First-principles data

Within DFT-r2SCAN, SnAlZr₂ (P2₁/m) is found to have a cell volume per atom of 21.4 Å³ per atom. Within r2SCAN+rVV10, Tl₉CmTe₆ (I4/m) is found to have a cell volume per atom of 32.6 Å³ per atom. Within DFT-r2SCAN, AlGaPt₂La (P4/nmm) is found to have a cell volume per atom of 19.5 Å³ per atom. Within DFT-r2SCAN, RhSc₂Ge₂ (P4/mbm) is found to have a cell volume per atom of 17.4 Å³ per atom. La5RhS4 (I4/mmm) was studied in r2SCAN+rVV10, where its cell volume per atom equals 25.4 Å³ per atom. Within r2SCAN+rVV10, CdTl₃Br₆ (P2₁/c) is found to have a cell volume per atom of 31.8 Å³ per atom. TcAgBr₅ (C2/c) was studied in r2SCAN+rVV10, where its cell volume per atom equals 30.0 Å³ per atom. Within DFT-r2SCAN, Mn₃Y₂Ge₄ (Cmce) is found to have a cell volume per atom of 18.4 Å³ per atom.